With B3LYP-D4/C-PCM, we obtain for the first intermediate in HF-induced Si–O bond rupture in water for a Si(OH)F2–OSi(OH)3 cluster representing SiO2 (3 further explicit waters, etchant at 1 mol/L, associative path; at this point: adduct) a Si-O distance (bond to the leaving group) of 1.651 Å. Calculations on the etch step (*Si)2(*SiCl)SiCl + HF(g) → (*Si)2SiClF + *SiHCl (HF breaking the Si-Si dimer bond) on Cl-Si(100) surface (2×1, 1 Cl on each dimer atom) (1.18 nm² surface cell) with r2SCAN+rVV10 yield a Si-F distance at the transition state (a bond that the reaction forms) of 1.89 Å, a Si-H distance at the transition state (a bond that the reaction forms) of 1.92 Å, a F-H distance at the transition state (a bond that the reaction breaks) of 1.06 Å, a Si-Si distance at the transition state (a bond that the reaction breaks) of 2.90 Å and a lower bound on the transition state's imaginary frequency of 688 cm-1. With r²SCAN, we obtain for a freestanding nanowire (growth direction [110], diameter 1.04 nm) of gold (Fm-3m) (14 atoms per unit cell) a density of states at the Fermi level of 0.340 states/(eV atom). With ωB97M-V/SMD//B3LYP-D4, we obtain for the first intermediate in the aqueous cleavage of the Si-O bond of Si(NHSiH3)2(OH)-OSiH3 (a cluster model of silicon oxynitride) by water (helped by H3PO4) (3 further explicit waters, etchant at 1 mol/L, associative path; at this point: adduct) a Si-O Wiberg bond order (bond to the leaving group) of 0.67, an intrinsic atomic orbital charge on the central Si of 1.80 e and an intrinsic atomic orbital charge on the leaving O of -1.01 e. Calculations on ZrO2 (polar orthorhombic Pca2₁) doped with Ba on 3.12% of the cation sublattice and charge-balanced by vacancies on 1.56% of O sites (-3% biaxial strain relative to the polar phase's (111) plane, lowest-energy orientation for this phase, one Zr31BaO63 SQS cell) with r2SCAN+rVV10 (remark: not checked against measurements) yield an energy relative to the polar Pca21 film of 0.0 meV per formula unit. Calculations on chlorotrimethylsilane adsorbed on a-SiO2 with an OH site density of 4.1 sites/nm² (1.45 nm² supercell) with r2SCAN+rVV10 (remark: one patch of a glass that a learned potential made; the slab has a lower form) yield a change in the cell's dipole moment on adsorption (positive if its positive end points outward) of 0.02 e Å, a zero-point correction to the adsorption energy of 0.02 eV and a harmonic entropy of adsorption (250 °C, 1 bar) of -155 J/(mol K). With r2SCAN+rVV10, we obtain for monoclinic Hf0.5Zr0.5O2, space group P21/c, doped with lutetium (12.5% of cation sites) and containing 3.12% compensating oxygen vacancies (0 GPa, Hf14Zr14Lu4O62 quasirandom supercell, single configuration) a mean Born effective charge of Lu of 3.81 e, a mean Born effective charge of Hf of 5.10 e, a mean Born effective charge of Zr of 5.17 e and a mean Born effective charge of O of -2.57 e. Calculations on the perovskite phase of LaLuO3 (pseudomorphic (001) layer, equibiaxial strain -3%, crystal symmetry P21/m, pseudocubic axis convention a ≤ b) with PBEsol on r2SCAN+rVV10 geometries (remark: this method missed its lab check) yield an optical permittivity along a of 4.73, an optical permittivity along b of 4.54 and an optical permittivity along c of 4.79. With r2SCAN with HSE06 band edges + a polaron self-interaction correction, we obtain for an Y dopant on a Hf site in HZO (Cmmm) (at the chemical-potential limit giving the lowest formation energy, Δμ(Y) = -8.3 eV, Δμ(Hf) = -9.21 eV (elemental references)) (remark: the host itself is unstable; the chemical potentials are unsure; not checked against measurements) a formation energy with Fermi level at valence band top (charge 0) of 2.01 eV. Calculations on randomly located oxygen interstitial defects (O_i) in niobium trialuminide (I4/mmm) (D0_22 phase, defect concentration 12.0 per 100 lattice sites) with GGA-PBEsol yield a root-mean-square displacement of the atoms from their lattice sites of 0.14 Å, a largest principal strain against the perfect crystal at equal volume (in any cell, uncertain by up to 2 points) of 2.4 %, a mean number of Al neighbors of an interstitial of 3.8 and a mean number of Nb neighbors of an interstitial of 1. With r2SCAN+rVV10, we obtain for a single Rh adatom at an A step (with a square microfacet), with Zn in every second site of its edge, of Rh(111) (remark: this method missed its lab check on metal adatoms; the slab's magnetism may be an artefact; the added element's arrangement is assumed) an adsorption energy at the step's foot, from the free atom (negative if bound) of -5.351 eV. With r²SCAN, we obtain for P substituting for Si at the (113) twin boundary in C54 TiSi2 (2.79 at./nm² of solute, a < b < c) a shortest P-Ti distance of 2.40 Å, a shortest P-Si distance of 2.43 Å, a Bader charge of the P solute of -1.46 e and an expansion normal to the boundary, relative to the clean one of 0.00 Å. With LAK on r2SCAN geometries, we obtain for an In atom (bonded to 6 O; 3.10 Å from the defect) at interstitial H (charge -1; as H on metal; nearest metals In at 1.9 Å, Zn at 2.1 Å, Ga at 2.1 Å, Zn at 2.3 Å and In at 3.1 Å) in InGaZnO4 in the amorphous phase (remark: such values missed their lab check, which had only other elements; a learned potential made the glass; usually not the lowest form at this charge) a quadrupole coupling C_Q of ¹¹⁵In of 150 MHz. Calculations on gaseous SnH(SiH3) (name: hydrido(silyl)tin) with ωB97X-D3(BJ) yield a Sn-H distance (center to ligand) of 1.762 Å, a Sn-Si distance of 2.601 Å and a H-Sn-Si angle of 88 degrees. Calculations on C11b MoSi2 with S substituted on Mo sites at the (103)[010] symmetric tilt grain boundary (one impurity atom per 0.99 nm²) with r²SCAN (remark: not checked against measurements) yield a segregation energy from a substitutional site in bulk MoSi2 (negative if bound) (most stable site) of -1.17 eV. Calculations on the Al vacancy in Cu3Al (Pmmn) (axes labelled so that a is shorter than b) with PBEsol + transition-state theory with r2SCAN vibrations (remark: the same calculation in r2SCAN missed its lab check on diffusion in compounds; its lowest form is Cu vacancy plus Cu on Al's site) yield a log10 of the defect's own diffusion coefficient in cm²/s at 300 °C (along c) of -38.3. With r²SCAN, we obtain for an O atom (neighbours In at 2.19 Å (which has 5 O), In at 2.20 Å (5 O), In at 2.27 Å (5 O), In at 2.35 Å (5 O); 2.73 Å from the defect) at an O vacancy holding one H (charge +1; as H on metal; the missing O was bonded to 1 In, 1 Ga and 1 Zn; nearest metals Ga at 2.0 Å, Zn at 2.0 Å, In at 2.2 Å, In at 3.2 Å and In at 3.3 Å) in amorphous oxide with a metal composition of In:Ga:Zn = 4:2:3 (remark: not checked against measurements; a learned potential made the glass; includes a lasting rearrangement of the glass; without the cell's charged background, about 0.2 eV higher per unit of positive charge; with the core hole its sign may differ) an initial-state O 1s binding-energy shift (relative to its element's mean in the defect-free film) of 0.60 eV and an initial-state O 1s binding-energy shift (relative to the same atom without the defect) of 0.97 eV. With transition-state theory on rev-vdW-DF2//r2SCAN+rVV10 (no better than guessing on published processes), we obtain for the initial uptake of tricarbonyl(trimethylenemethane)ruthenium after the inhibitor butanal (100 Pa; a layer with a one-molecule gap in each cell wherever it stays) on bare Ru(0001) compared with β-Si3N4(0001) terminated by 6.0 OH and 6.0 NH groups per nm² (at 10 Pa precursor) (remark: this method missed its lab check on sticking probabilities; first steps on ideal surfaces, not a film's selectivity; the slab has a lower form; this approach missed its lab check on selectivity; uptake on Ru(0001) is rough; uptake on hydroxylated Si3N4 may be too low) a log10 of the uptake rate on Ru(0001) over that on hydroxylated Si3N4 (150 °C) of 10.9. With ωB97X-D3(BJ), we obtain for gaseous ZnMe(CH2Ph)⁻ (doublet, anion of: (benzyl)(methyl)zinc) (remark: the ion is at best metastable) a zero-point energy of 4.115 eV. With scalar-relativistic LDA, we obtain for the isolated neutral Kr–Os diatomic system (lowest-energy state found, with respect to the isolated atoms) (remark: not checked against measurements; lacks spin-orbit coupling, which matters here) an interaction energy (1.1 Å apart) of 139.1 eV, an interaction energy (1.2 Å apart) of 88.34 eV, an interaction energy (1.3 Å apart) of 56.52 eV, an interaction energy (1.4 Å apart) of 36.25 eV, an interaction energy (1.5 Å apart) of 23.23 eV and an interaction energy (1.6 Å apart) of 14.85 eV. With LC-ωPBE-D3(BJ)/SMD//B3LYP-D4 with no outer waters, we obtain for the aqueous complexation reaction [In(NH3)2(H2O)4]3+ + NH3 = [In(NH3)3(H2O)3]3+ + H2O (remark: the same calculation in ωB97M-V/SMD missed its lab check; the method's mean absolute error on like measurements is 8.8 log units) a log10 of the binding constant at 25 °C of 7.8. With LDA on PBEsol geometries, we obtain for the amorphous phase of Mo80O20 (amorphized by a melt-quench cycle) (remark: a learned potential made the glass) a density of states at the Fermi level of 0.69 states/(eV atom). With PBE0-D3(BJ)/SMD//B3LYP-D4, we obtain for the aqueous reaction H2O + H16Si10 (SMILES [SiH2]1[SiH]2[SiH2][SiH]3[SiH2][SiH]1[SiH2][SiH]([SiH2]2)[SiH2]3) → H16OSi10 (SMILES O[SiH]1[SiH]2[SiH2][SiH]3[SiH2][SiH]([SiH2]2)[SiH2][SiH]1[SiH2]3) + H2 (purely implicit solvation in pure water, undissociated molecules at 1 M) (remark: checked against only a few measurements) a Gibbs energy of reaction at 25 °C of -36.7 kJ/mol. With transition-state theory on r2SCAN+rVV10, we obtain for the reaction O-H* + MoO2Cl2 → O-MoO2Cl* + HCl at a full inhibitor layer of iodoethane (bound by EtI + H* → C2H5* + HI; 4.5 per nm²), less one molecule per cell, on amorphous Al2O3 with 7.2 OH per nm² (1.11 nm² cell, gas at 10 Pa) (remark: not checked against measurements; one patch of a glass that a learned potential made; the slab has a lower form; with estimated vibrations) a Arrhenius activation energy of the reaction from the adsorbed state (400 °C) of 0.74 eV, a log10 of the prefactor of the reaction from the adsorbed state in s⁻¹ (400 °C) of 13.0, a log10 of the rate constant of the reaction from the adsorbed state in s⁻¹ (400 °C) of 7.5, a log10 of the reverse rate constant in s⁻¹ (400 °C) of 10.1 and a log10 of the reaction probability per collision (400 °C) of -1.6. With LAK on r2SCAN geometries, we obtain for an In atom (neighbours O at 2.10, 2.12 and 2.17 Å; nearest metal Zn at 2.98 Å; 1.53 Å from the defect) with the most spin in its sphere at an O vacancy (charge +1; the missing O was bonded to 2 In and 1 Ga; nearest metals In at 1.5 Å, Ga at 2.6 Å, In at 2.7 Å, Zn at 3.2 Å and In at 4.7 Å) in amorphous In-Ga-Zn oxide (In:Ga:Zn = 4:1:1) (remark: a learned potential made the glass; this form is never the stable one in HSE06) a net s spin on the atom (in its PAW sphere) of 0.207 electrons, a net p spin on the atom (in its PAW sphere) of 0.108 electrons and a net d spin on the atom (in its PAW sphere) of -0.011 electrons. With ωB97M-V/SMD//B3LYP-D4 with 12 explicit outer waters, we obtain for the aqueous species Cu(C2H4NO2)(H2O)3⁺ (square pyramidal, doublet, ligand bound by 1 O on N and 1 carbonyl O, protonated at amide N; ligand, in any protonation state: acetohydroxamate) a total intrinsic atomic orbital charge on the outer waters of 0.31 e. With HSE06 + transition-state theory with a kT/h prefactor, we obtain for a Ge dangling bond (backed by two Si and one Ge) near the interface of SiO2 on relaxed Si0.25Ge0.75(001) (1.4 Å into the Si0.25Ge0.75 from interface 1, total charge +1, reaction: Ge-H + H in a bond of the channel → bare Ge + H2) (remark: one path at one site in one model; the reactants have a lower arrangement; this method missed its lab check) a log10 of the zero-point-corrected forward rate per second (at 125 °C) of 4.0 and a log10 of the zero-point-corrected forward rate per second (at 400 °C) of 7.9. Calculations on HfO2 (polar orthorhombic Pca2₁) doped with Sr on 3.12% of the cation sublattice and charge-balanced by vacancies on 1.56% of O sites ((001) thin film, in-plane biaxial strain -1%, one Hf31SrO63 quasirandom supercell, homogeneous ferroelectric switching along the polar/spacer layer-exchange path) with r2SCAN+rVV10 yield a volume per cation site (at the transition state) of 32.95 Å³ and a calculated band gap (at the transition state) of 4.47 eV. Calculations on the gas-phase reaction [B(OH)3]2 → 2 B(OH)3 with r2SCAN-D4//PBE0-D3(BJ) (remark: not checked against measurements; the dimer is a loose pair) yield a dissociation enthalpy at 298 K of 42.1 kJ/mol. Calculations on an O atom (bonded to 1 In, 1 Ga and 1 Zn; 3.78 Å from the defect) at interstitial H (charge -1; as a hydroxyl; nearest metals Ga at 2.4 Å, In at 2.6 Å, Zn at 2.9 Å, Ga at 3.1 Å and Ga at 3.3 Å) in amorphous oxide with a metal composition of In:Ga:Zn = 1:1:2 with r²SCAN (remark: such values missed their lab check; a learned potential made the glass; metals trap two of the electrons, and in HSE06 such forms are almost never as stable as charge +1; includes a lasting rearrangement of the glass) yield a quadrupole coupling C_Q of ¹⁷O of 4.53 MHz and a field-gradient asymmetry η of 0.20. With GGA-PBEsol, we obtain for BaAg5 (P6/mmm) (remark: not checked against measurements) a squared Drude plasma energy (along a) of 13.4 eV² and a squared Drude plasma energy (along c) of 44.8 eV². Calculations on an As dangling bond with one As, one Ga and one In back-bond near the Al2O3/As-terminated In0.5Ga0.5As(001) interface (1.4 Å into the In0.5Ga0.5As from interface 2, the lower As-terminated (001) face of In0.5Ga0.5As against Al2O3, total charge 0, reaction: among the atoms of As• + H2O, a step that breaks O-H and forms As-H) with r2SCAN+rVV10 (remark: one path at one site in one model; the reactants have a lower arrangement; not checked against measurements) yield a reaction energy (final less initial state) of -0.10 eV.